Computed values

clean TiN(100), reaction Et2S → C2H5S* + C2H5* (Et2S = diethyl sulfide), 1.16 nm² supercell
functional: optB88-vdW//r2SCAN+rVV10
remark: not checked against measurements
reaction energy with the products still adsorbed and the surface annealed, referenced to the separated reactants: -1.50 eV

the reaction Ta(N(CH3)2)3(NH3)* → Ta(N(CH3)2)3(NH2)* + H* on N-terminated ε-TaN(10-11)
functional: rev-vdW-DF2
remark: this method missed its lab check
forward activation barrier from the adsorbed reactant: 0.47 eV

pair of neutral P and Ar atoms in vacuum, lowest electronic state found, head-on collision, vs. center-of-mass energy
functional: scalar-relativistic ωB97M-V
remark: not checked against measurements
classical turning point at 1 eV: 2.464 Å
classical turning point at 3 eV: 1.888 Å
classical turning point at 10 eV: 1.508 Å
classical turning point at 30 eV: 1.237 Å
classical turning point at 100 eV: 0.955 Å
classical turning point at 300 eV: 0.669 Å

amorphous InGaZnO4 (cooled at 3 K/ps), 96 O atoms, defect-free, quenched sample 8
functional: DFT (r2SCAN)
remark: not checked against measurements; a learned potential made the glass
average O 1s binding energy of the 12 atoms bound to 1 In, 1 Ga and 1 Zn relative to that of all O atoms (initial-state approximation): -0.16 eV
average O 1s binding energy of the 9 atoms bound to 1 In, 1 Ga and 2 Zn relative to that of all O atoms (initial-state approximation): 0.02 eV
mean O 1s core-level binding-energy shift in the initial-state approximation for the 3 sites coordinated by 1 In and 3 Zn, referenced to the mean of all O sites: -0.10 eV

TiO2 in the anatase structure with Ti-site substitution of 3 Hf per 8 f.u., P2, one SQS, σ_ij = 0
functional: HSE06 on r2SCAN+rVV10 geometries
remark: not checked against measurements
calculated band-gap energy: 3.82 eV

MoP (P-6m2), Ru on P's site
functional: PBEsol on r2SCAN geometries
remark: not checked against measurements
dissolution energy of Ru with elemental bulk Ru and P as reference states: 4.74 eV

hydroxylated α-Al2O3 (0001) facet with bridge-bonded OH at a surface concentration of 15.3/nm², C atom (in CH3; bonded to 3 H, and to O of the surface) of reacted CH2 (turned into CH3 (with H from the slab, on O)), at a coverage of 0.73/nm²
functional: r2SCAN ΔSCF on r2SCAN+rVV10 geometries
remark: other products may be lower
carbon 1s ionisation energy referred to the adsorbate-free surface's vacuum level after calibration against a single measured line: 290.30 eV

an isolated pair of neutral Li and Lu atoms, lowest electronic state found, classical scattering by the repulsive part of the potential, by centre-of-mass energy
functional: scalar-relativistic MP2
remark: not checked against measurements
diffusion cross-section Q⁽¹⁾ at E = 100 eV: 2.11 Å²
diffusion cross-section Q⁽¹⁾ at E = 300 eV: 1.11 Å²
diffusion cross-section Q⁽¹⁾ at E = 1000 eV: 0.500 Å²
diffusion cross-section Q⁽¹⁾ at E = 3000 eV: 0.213 Å²

ZrCp(NMe2)3 adsorbed on hydroxylated anatase TiO2(001), with 4.7 terminal OH per nm², non-dissociative adsorption, θ = 0.78 nm⁻²
functional: RPBE-D3//r2SCAN+rVV10
remark: not checked against measurements; the real surface's reconstruction is left out; at best metastable, as a reacted form is lower in r2SCAN+rVV10
adsorption energy, negative when adsorption is favourable: -1.03 eV

monolayer MoS2, after replacing 5.7 S per nm² by F, removal of one surface atom as MoF6(g), 1.40 nm² cell
functional: r2SCAN+rVV10
remark: not checked against measurements; a rebuilt layer, which a real surface needn't reach; an upper bound
lowest-energy removal cost among the sites examined, any ligands taken off the surface: 14.25 eV

tetragonal (P42/nmc) ZrO2 co-doped with 6.25 at.% La and 6.25 at.% Nb (cation basis), cell and ions relaxed to zero stress, single Zr28La2Nb2O64 SQS cell
functional: r2SCAN+rVV10
Z*(La), mean: 4.29 e
Z*(Zr), mean: 5.46 e
Z*(Nb), mean: 6.05 e
Z*(O), mean: -2.71 e

dried amorphous SiO2, with strained, exposed Si and 1.4 free OH per nm², surface Si atom (bonded to 4 O, and to O of the adsorbate; 1.5 Å below the adsorbate-free surface's top heavy atom) beside intact adsorbed MeOH, coverage 0.69 per nm²
functional: r2SCAN on r2SCAN+rVV10 geometries
remark: one small patch, and a learned potential made the glass; the surface is metastable, as it has a lower form
ground-state Bader charge of Si: 3.23 e
final-state Bader charge of Si, including the core-hole charge: 3.35 e

vacancy-compensated Gd-doped Pca2₁ HfO2, Gd on 6.25% of cation sites and vacancies on 1.56% of O sites, (111) film, +1% biaxial strain, Hf30Gd2O63 SQS cell, single domain, axis 1 = long axis, axis 3 ∥ P (fluorite reference)
functional: r2SCAN+rVV10
remark: not checked against measurements
piezoelectric coefficient e33: -1.34 C m⁻²
piezoelectric coefficient e31: -1.76 C m⁻²
piezoelectric coefficient e32: -1.51 C m⁻²
piezoelectric coefficient e15: -0.27 C m⁻²
piezoelectric coefficient e24: 0.60 C m⁻²

antiparallel bilayer of CdI2-type PbCl2 on InSe sliding from AbbA BaC to AbbA CbA stacking, registry given bottom first, anions in caps, strained to a shared lattice constant a
functional: HSE06-D3(BJ) on r2SCAN+rVV10 geometries
remark: not checked against measurements
change in the electrostatic potential offset (upper vacuum plateau minus lower): 34.2 mV
switchable vertical polarization in 2D (half the absolute difference in areal dipole density between the two states): 0.151 pC/m

adsorbed N2 on Al-terminated RuAl(100)
functional: r2SCAN+rVV10//rev-vdW-DF2
remark: the same calculation in rev-vdW-DF2 missed its lab check on binding energies
adsorption free energy in the harmonic approximation at 200 °C and 10 Pa: 0.54 eV
adsorption free energy in the harmonic approximation at 300 °C and 10 Pa: 0.79 eV
adsorption free energy in the harmonic approximation at 400 °C and 10 Pa: 1.05 eV

h-BN (P63/mmc, hexagonal), antimony-on-boron substitution
functional: r2SCAN+rVV10 with HSE06 band edges
remark: a charge may not be stable
most positive stable charge state: 2 e

Si dangling bond (backed by two Ge and one O) with added H near the interface of HfO2/SiO2 on Si0.75Ge0.25(001) strained to Si, d = 0.4 Å from interface 4 into Si0.75Ge0.25, lower Si0.75Ge0.25(001)/SiO2 interface
functional: hybrid DFT (HSE06)
remark: one site in one model
spin-only total magnetic moment of the supercell, charge state 0: 0.00 Bohr magnetons

reaction between adsorbed H2O and one oxygen adatom to yield 2 surface-bound OH species on the Al/Co-terminated (110) face of CoAl
functional: harmonic transition-state theory on rev-vdW-DF2
remark: this method missed its lab check on barriers; a lower minimum lies just before the saddle
log10 of the site-normalized forward rate constant in s⁻¹ at unit coverages, 200 °C: 13.0
log10 of the site-normalized forward rate constant in s⁻¹ at unit coverages, 300 °C: 13.1
log10 of the site-normalized forward rate constant in s⁻¹ at unit coverages, 400 °C: 13.0

Cu2O(100) with 5.6 bridging OH/nm² (model of native copper oxide), H2O adsorbed on a full inhibitor layer of aniline (bound by aniline + OH* → C6H6N* + H2O; 4.2 per nm²), 1.43 nm² surface unit cell, gas-phase pressure of 10 Pa
functional: transition-state theory on optB88-vdW//r2SCAN+rVV10
remark: r2SCAN+rVV10 missed its lab check on layers' densities and losses
log10(equilibrium coverage) of the molecularly adsorbed species at 250 °C, as a fraction of sites and with reactions neglected: -8.0

indium- and yttrium-codoped wurtzite AlN, with 4.17% and 4.17% of cation sites occupied, respectively, cell and ions relaxed to zero stress, single Al44In2Y2N48 SQS cell
functional: r2SCAN+rVV10
remark: the same calculation in HSE06 missed its lab check
calculated band-gap energy (counting any defect levels): 4.11 eV

a shorted capacitor of wurtzite Al0.67Sc0.33N (0001) between W(110) electrodes, 8 cation planes thick, ordered alloy with zigzag chains of the rarer cation, bcc W strained to fit the film, abrupt single-domain model
functional: TASK on r2SCAN+rVV10 geometries
remark: not checked against measurements
normal component of the electric field within the film (negative if directed against the polarisation): 3.2 MV/cm

Si–Br bond cleavage in SiH3-Br by OH⁻ in aqueous solution, direct mechanism with no adduct intermediate, 3 additional explicit waters, etchant concentration 1 mol/L
functional: PBE0-D3(BJ)/SMD//B3LYP-D4
remark: this method missed its lab check; the change with temperature is unreliable; rough, as its top isn't a saddle
log10 of the Eyring rate constant per bond (s⁻¹) at 80 °C and 1 M etchant: 7.1

a bilayer of α-In2Se3 (fourfold side down) on α-In2Se3 (fourfold side up) in AcBbA BcCaB stacking, at +2% biaxial strain, sites lettered from the bottom, anions in capitals
functional: rev-vdW-DF2 with spin-orbit coupling
remark: not checked against measurements; a layer's own planes slip at some shifts, so it may keep its form only by symmetry
interlayer electrostatic potential difference (top minus bottom, averaged over each layer's atoms): -0.3 mV

gas-phase dissociative electron attachment e⁻ + ZrCl3(OtBu) → ZrCl3⁻ + OtBu
functional: ωB97M-V//ωB97X-D3(BJ)
remark: not checked against measurements; a ground state's spin is unsure
0 K thermochemical limit for the reaction: 3.71 eV